DFT results

formula & space group & functional & heat of formation [eV atom⁻¹] \\
\hline
KInO$_2$ & R$\bar{3}$m & r2SCAN & -1.82 \\
WSi$_2$P$_4$ & P6$_3$/mmc & r2SCAN & -0.30 \\
TiMoN$_2$ & P6$_3$/mmc & r2SCAN & -1.04 \\
SrTa2O6 & P4/m & r2SCAN & -3.25 \\
Nb$_5$C$_2$ & C2/c & r2SCAN & -0.42 \\
Au$_2$TiTe$_6$ & P$\bar{3}$m1 & r2SCAN+D4 & -0.25 \\
FeCo$_2$Sn$_3$ & Cmmm & PBEsol & -0.08 \\
Sc$_8$Ag$_4$Ga$_3$Sn & Pm$\bar{3}$m & PBEsol & -0.51 \\